Simulation summary

[DFT-r2SCAN] Ti₃Rh in Pm3̄n: Ti 3d PDOS at E_F (states/eV/Ti atom) = 0.98, Rh 4d PDOS at E_F (states/eV/Rh atom) = 0.30